hydroxylated monoclinic HfO2(001), with 7.6 bridging OH per nm², Hf atom (bonded to 4 Cl, and to 3 O of the surface) of intact adsorbed HfCl4, coverage 0.95 per nm² / r2SCAN ΔSCF on r2SCAN+rVV10 geometries (remark: its lab check passed, but had no case like this; partly dissociated, with a bond stretched by over 18%; its calibration, in a metal, may not carry over; less sure for a transition metal in a compound) / BE(Hf 4f7/2) relative to E$_{vac}$ of the surface prior to adsorption (single-line experimental calibration) 21.97 eV